First-principles data

Q: What does PBE give for Co2Y3 in No. 58?
A: The magnetic moment is 0.00 μ_B/atom.

Task: estimate the PBE result for ZnPtPu in No. 74.
Answer: magnetic moment 0.00 μ_B/atom

Task: estimate the r2SCAN result for CrZnO4 in No. 63.
Answer: magnetic moment 0.00 μ_B/atom

Q: What does r2SCAN give for TlAg2VO4 in I-42m?
A: The magnetic moment is 0.00 μ_B/atom.

Q: What does r²SCAN+rVV10 give for CuTeI in No. 76?
A: The magnetic moment is 0.00 μ_B/atom.

Q: What does r2SCAN give for β-Li3AsO4?
A: The magnetic moment is 0.00 μ_B/atom.

Task: estimate the PBE result for AlW3 in No. 223.
Answer: magnetic moment 0.00 μ_B/atom

Task: estimate the r2SCAN result for RuFeP in No. 62.
Answer: magnetic moment 1.00 μ_B/atom

Task: estimate the r²SCAN+rVV10 result for cubic PbCsCl3 in No. 221.
Answer: magnetic moment 0.00 μ_B/atom

Task: estimate the r2SCAN result for Be3Ni2Lu in No. 191.
Answer: magnetic moment 0.00 μ_B/atom

Task: estimate the r²SCAN+U result for OsMnO4 in No. 12.
Answer: magnetic moment 0.00 μ_B/atom

Task: estimate the r²SCAN+rVV10 result for GaRbSe2 in No. 122.
Answer: magnetic moment 0.00 μ_B/atom

Task: estimate the PBE result for RbCsSe in No. 148.
Answer: magnetic moment 0.00 μ_B/atom

Q: What does r²SCAN+rVV10 give for CsScSe2 in C2/c?
A: The magnetic moment is 0.00 μ_B/atom.

Task: estimate the HSE06 result for BaNa2Si2N4 in No. 5.
Answer: magnetic moment 0.00 μ_B/atom

Q: What does PBE give for Ga2Mg3Sc3Li in No. 189?
A: The magnetic moment is 0.00 μ_B/atom.

Q: What does PBE give for MnScNaH7 in No. 1?
A: The magnetic moment is 0.00 μ_B/atom.

Task: estimate the PBE result for Ag3CsS2 in No. 12.
Answer: magnetic moment 0.00 μ_B/atom

Q: What does r2SCAN give for NaScF4 in P1?
A: The magnetic moment is 0.00 μ_B/atom.

Q: What does r2SCAN give for Ge in No. 191?
A: The magnetic moment is 0.00 μ_B/atom.

Task: estimate the r2SCAN result for BaCe2EuO6 in Pmc21 (remark: the magnetic order is undecided).
Answer: magnetic moment 0.70 μ_B/atom

Task: estimate the r2SCAN result for Al3RuY2 in No. 166.
Answer: magnetic moment 0.00 μ_B/atom

Q: What does r2SCAN give for Ga2Cr5Si in No. 140?
A: The magnetic moment is 0.00 μ_B/atom.

Task: estimate the r2SCAN result for ZrNF in No. 14.
Answer: magnetic moment 0.00 μ_B/atom